First-principles data

| compound | symmetry | case | method | mean NN distance [angstrom] | slab thickness between the outermost nuclei [angstrom] | closest atom–atom distance [angstrom] |
|---|---|---|---|---|---|---|
| InSn | No. 12 | (010) surface, 5.7 Å film | DFT-PBE | 3.029 | 2.912 | 2.981 |
| TiNbC2 | R-3m | (11-20) surface, 4.6 Å film | DFT-PBEsol | 2.132 | 3.102 | 2.072 |
| GaBAsSb | R3m | (11-20) surface, 5.7 Å film | DFT (LDA) | 2.178 | 4.439 | 1.999 |
| Nb2WCN2 | No. 156 | (11-20) surface, 4.4 Å film | DFT-PBE | 2.092 | 2.862 | 2.025 |
| TaNbC | No. 156 | (11-20) surface, 7.8 Å film | DFT-PBEsol | 2.111 | 6.067 | 2.077 |
| ordered Ta0.5Nb0.5N | No. 44 | (100) surface, 10.1 Å film | DFT-PBEsol | 2.121 | 8.595 | 1.971 |
| NbW | No. 65 | (010) surface, 13.5 Å film | DFT-PBEsol | 2.729 | 11.33 | 2.658 |
| GaAl4Sb5 | R3m | (11-20) surface, 6.6 Å film | DFT-PBE | 2.690 | 4.936 | 2.676 |